At the r2SCAN+rVV10 level, a δ-Ni2Si(001)/pyroxene-type BiGaO3(001) junction (remark: this method failed a lab check: work of separation) shows a work of separation of 1.77 J/m².

At the DFT-r2SCAN level, the (1 1 6) Ni2PrGe2 surface [I4/mmm, tetragonal] (spin polarisation off) shows a surface energy of 1.32 J/m2.

At the r2SCAN+rVV10 level, Fm-3m Pt(110) on I-42m Ag2BaGeS4(100) shows a shortest distance across of 2.27 Å and an interface dipole of 0.320 eV.

At the DFT-r2SCAN level, La8GeP5 [I-4, tetragonal] shows a bulk modulus of 66 GPa.

At the r2SCAN with HSE06 band edges level, AuAl2 deposited on In2AsP(001) (remark: this method failed a lab check: a barrier's change between two contacts on one III–V crystal; this method failed a lab check: a barrier's change between two nitrides or other such compounds on Si or Ge) shows an electron barrier of -0.331 eV and a hole barrier of 1.08 eV.

According to DFT-r2SCAN, TiAl deposited on InGaP2(001) has an interface energy of 0.0789 J/m².

According to HSE06 with r2SCAN's spin-orbit shift, a WTeS/MoSe2 heterobilayer has a calculated lower sheet's gap of 1.79 eV and a calculated upper sheet's gap of 1.65 eV.

According to r2SCAN+rVV10, bilayer OsOCl2 (remark: this method failed a lab check: normal stiffness) has a normal stiffness of 52.9 GPa/nm.

According to r2SCAN+rVV10 with HSE06 band edges, cubic Cs2SnCl6(111) deposited on hexagonal InN(0001)A has a valence offset (film less substrate) of -2.01 eV and a conduction offset (film less substrate) of 1.22 eV.

At the r2SCAN+rVV10 with HSE06 band edges level, R-3c LaAlO3(11-20) on Pca21 ZrO2(110) shows a valence offset (film less substrate) of 0.817 eV and a conduction offset (film less substrate) of 0.560 eV.

According to r2SCAN+rVV10, a cubic Si(100)/rhombohedral TlBiS2(10-14) junction has a work of separation of 1.24 J/m², a shortest distance across of 2.14 Å and an interface dipole of 0.136 eV.

According to r2SCAN+rVV10, an orthorhombic Co2Si(001)/cubic LaRu2(111) junction has a work of separation of 2.99 J/m², a shortest distance across of 2.41 Å and a contact potential of 1.94 eV.

According to r2SCAN+rVV10, an orthorhombic NaAlF4(010)/rhombohedral GeSb2Te4(0001) junction has a work of separation of 0.211 J/m², a shortest distance across of 3.25 Å and an interface dipole of -0.0858 eV.

At the r2SCAN+rVV10 with HSE06 band edges level, orthorhombic Sb2S3(100) deposited on antifluorite Mg2Si(111) shows a valence offset (film less substrate) of -1.43 eV and a conduction offset (film less substrate) of -0.181 eV.

According to r2SCAN+rVV10 with HSE06 band edges, an Ir(001) coating on ZrSiO4(100) (zircon structure) has an electron barrier of 2.47 eV.

According to r2SCAN+rVV10 with HSE06 band edges, P6/mmm ScB2(10-11) on P21/c Sr2B2O5(001) (remark: this method failed a lab check: a barrier's change between two metals on one substrate) has an electron barrier of 1.71 eV and a hole barrier of 4.46 eV.

According to r2SCAN+rVV10, an anti-ThCr2Si2-type La2BiO2(101)/hexagonal Zn(0001) junction has a work of separation of 0.950 J/m², a shortest distance across of 2.08 Å and a contact potential of -2.17 eV.

At the r2SCAN+rVV10 level, a C40 TaGe2(0001)/fcc Cu(111) junction shows a work of separation of 3.33 J/m², a shortest distance across of 2.48 Å and a contact potential of -0.370 eV.

According to a dielectric-dependent hybrid + SOC, a NaSbO3/KTaO3 heterostructure on a (001) SrTiO3 substrate (remark: this method failed a lab check: barrier for electrons) has an electron barrier from the first layer into the second of 1.05 eV.

At the r2SCAN with HSE06 band edges level, the GaTa/a-HfO2 interface (remark: a learned potential made the glass; doubtful) shows a hole barrier of 4.00 eV.

At the r2SCAN+rVV10 level, a fcc Ag(111)/trigonal ZrS2(0001) junction (remark: this method failed a lab check: work of separation) shows a work of separation of 0.803 J/m².

According to r2SCAN+rVV10 with HSE06 band edges, Tl(0001) on SnO2(110) (rutile structure) has an electron barrier of -0.456 eV.

According to r2SCAN+rVV10 with HSE06 band edges, wurtz-stannite Cu2CdSiSe4(010) deposited on orthorhombic AgCuS(100) has a valence offset (film less substrate) of -0.463 eV and a conduction offset (film less substrate) of -0.0179 eV.

At the r2SCAN+rVV10 level, an orthorhombic Hf3AlN(001)/hexagonal ZnS(10-10) [4H polytype] junction shows a shortest distance across of 2.12 Å and an interface dipole of -0.426 eV.